Simulation summary

We ran r²SCAN on Ag2LiSbSe4 in P-42m, tetragonal (remark: without LO-TO splitting) and found that its highest Γ-point phonon frequency is 354 cm-1.
We ran DD-r2SCANH on Au2BiCl6Tl in R-3, rhombohedral and found that its calculated band gap is 3.97 eV.
We ran r²SCAN on BiSbSe3 in P21/m, monoclinic and found that its unit-cell edge length a is 7.027 Å, its length of lattice vector b is 4.088 Å, its c lattice constant is 10.82 Å, its density ρ is 6.139 g/cm³ and its mean nearest-neighbour (NN) spacing is 2.785 Å.
We ran PET-OMat-S (machine-learned potential) on PbSe5Zn4 in I-4m2, tetragonal (remark: without LO-TO splitting) and found that its highest Γ-point phonon frequency is 219 cm-1.
When Cu2BiMnSe4 in I-42m is calculated with MACE-MPA-0 (machine-learned potential), the Voigt–Reuss–Hill shear modulus is 7.02 GPa, the Young's modulus E in the Hill approximation is 19.99 GPa, the elastic stiffness c11 is 52.29 GPa, the elastic stiffness c12 is 38.97 GPa, the elastic stiffness c13 is 38.73 GPa and the elastic stiffness c33 is 56.72 GPa.
We ran LDA on CHf2In2 in R-3m, rhombohedral and found that its density of states within about 0.2 eV of the Fermi energy is 0.384 states/eV per atom.
When C2H6Zn in P21/c, monoclinic (at 1 GPa) is calculated with r2SCAN+rVV10, the calculated minimum direct energy gap is 4.722 eV.
We ran PBEsol+DMFT on FeNb2S6 in Cm, monoclinic (Cm-ordered, unlike-pair fraction 67%) and found that its highest long-lived on-site d-electron moment in the paramagnetic (PM) phase is 0.055 Bohr magnetons and its max. d-shell μ_inst is 1.699 Bohr magnetons.